Simulation summary

compound; case; functional; remark; change in transition-state energy from the clean surface, with both energies relative to the gas [eV]
the reaction CH3CH2I* → CH2CH2I* + H* on Mo(110) precovered with 2.7 CH2CHCH2 per nm²; 1.12 nm² cell; rev-vdW-DF2; "this method missed its lab check on clean surfaces' barriers; the barrier may be too high, as the path starts above the reactants' lowest state; the clean surface's value is doubtful; the saddle is mainly another motion than the bond's breaking; further bonds break past the saddle"; 0.62
reaction Ru(EtCp)(dmpd)* → Ru(cyclo[C(CHCH3)CHCHCHCH])(dmpd)* + H* on Ru(0001) precovered with 0.6 dmpd per nm²; 1.59 nm² cell, dmpd: 2,4-dimethylpentadienyl; r2SCAN+rVV10//rev-vdW-DF2; "the same calculation in rev-vdW-DF2 missed its lab check on clean surfaces' barriers; it binds differently on the clean surface"; 0.30